Within r²SCAN+rVV10, the initially bare rutile TiO2(110) surface at HBr coverage of 5.2 nm⁻² (simulation cell with a 1.15 nm² cross-section parallel to the surface) (remark: a rebuilt layer, which a real surface needn't reach; sensitive to the slab's thickness) is found to have a d_H-O (avg.), added H bound to 1 O of 0.990 Å.